Computed values

## rutile germanium oxide, chromium on the germanium site (CrGe), charge -1, spin 3/2, about D2h symmetry, nucleus: Ge with 6 O at 1.84 to 1.92 Å, 3.43 Å from the atom with the most spin, mean of 4 alike
DD-PBE0 on HSE06 geometries results
e²qQ/h of ⁷³Ge: 24.8 MHz
integrated spin magnetization in the atom's Voronoi volume: 0.002 electrons